Calculated properties

rhombohedral KLuF4 (R-3m, No. 166); PET-MAD-S 1.6 (machine-learned potential); mean atomic volume: 15.3 Å³ per atom
orthorhombic Ti<sub>3</sub>SnO<sub>8</sub> (Immm, no. 71); PBEsol; computed E<sub>gap</sub>: 1.73 eV
MoSTe, two-dimensional structure; PBEsol+D3(BJ); computed E<sub>gap</sub>: 1.22 eV
trigonal Ag<sub>5</sub>SnPbO<sub>6</sub> (P312, no. 149); MACE-MPA-0 (machine-learned potential); mean atomic volume: 15.2 Å³ per atom
monoclinic ordered PtGe<sub>0.25</sub>Si<sub>0.75</sub> (Pm, no. 6), (010) in-plane biaxial strain of +1%, no out-of-plane cell relaxation; PW91; average DOS within approximately ±0.2 eV of the Fermi level: 0.239 states/eV per atom
ordered In<sub>0.5</sub>Ga<sub>0.5</sub>S, two-dimensional structure; optB86b-vdW (remark: doubtful); E<sub>vac</sub> − E<sub>VBM</sub>: 6.71 eV
trigonal SrCa<sub>2</sub>F<sub>6</sub> (P-3m1, no. 164), (0001) biaxial strain, ε = -1.2%; PBEsol; strain perpendicular to the (0001) plane: 1.162 %
tetragonal NbSe<sub>2</sub> (niobium(IV) selenide) (I4<sub>1</sub>/a, no. 88); PBE (remark: doubtful: it includes the strain energy of another functional's geometry); formation energy from the elements: -0.62 eV/atom